Compound & Space group & System & expt. & Functional & Result \\
\hline
Cu2 In1 & Cmcm, No. 63 & at 4 GPa & - & WC & density of states within about 0.2 eV of the Fermi energy 0.271 states/eV per atom \\
KCu3Se2 & P-3m1 & - & - & DD-r2SCANH & calculated E_gap 2.4 eV \\
Cs1 Sc1 Se1 Te1 & R3m, No. 160 & - & - & TPSS & calculated smallest direct gap 1.586 eV \\
In1 Mg1 Rh1 Ti1 & F4̄3m, No. 216 & - & - & GGA-PBEsol & average volume per atom 16 A^3/atom \\
Ni2CuIn & P4/mmm & - & - & LDA & enthalpy of formation -0.1 eV atom⁻¹ \\
ordered Mg₀.₈Zn₀.₂Se & I4̄m2, No. 119 & - & - & HSE & conduction-band effective mass 0.19 m₀ \\
Ti2VB2 & P4/mbm & - & - & PBEsol+DMFT & calculated E_gap 0.0 eV \\
Co3 Ni2 Pd1 & P6̄m2, No. 187 & -1% biaxial strain in the (11-20) plane & - & optB88-vdW & net magnetization 1.1 μB per atom \\
defect chalcopyrite zinc gallium selenide & I4̄, No. 82 & - & band gap 2.2 eV (defect chalcopyrite, 298 K, approximate) & TASK & calculated E_gap 2.9 eV \\
Al1 As1 In3 P2 Sb1 & P1, No. 1 & - & - & HISS & average volume per atom 27 A^3/atom \\
Ta3Ir5 & Amm2 & - & - & MS-PBEl & average volume per atom 15 A^3/atom \\
Nb1 S1 Se3 Sn1 & P3m1, No. 156 & - & - & r2SCAN+rVV10 & enthalpy of formation -0.7 eV atom⁻¹ \\
CaRu2O6 & P-31m & - & - & MACE-MPA-0 (machine-learned potential) & Voigt–Reuss–Hill shear modulus 29.90 GPa; Hill Young's modulus EH 78.20 GPa; c11 165.0 GPa; c12 83.27 GPa; c13 41.15 GPa; c33 58.57 GPa \\
Ta3N & P-6m2 & - & - & HISS & density of states within about 0.2 eV of the Fermi energy 0.659 states/eV per atom; Fermi-surface average of vF 4.075 10⁵ m/s \\
Cl6 Sn1 Zr1 & R3̄, No. 148 & - & - & GGA-PBEsol & conduction-band effective mass 0.64 m₀ \\
barium aluminum tantalate & Fm3̄m, No. 225 & - & - & HSE & calculated smallest direct gap 5.231 eV; Voigt–Reuss–Hill shear modulus 104.0 GPa; Hill Young's modulus EH 261.1 GPa; polycrystalline Poisson's ratio ν (Hill average) 0.255; isotropic aggregate VP 6.441 km s⁻¹; S-wave velocity of the polycrystalline material 3.692 km s⁻¹ \\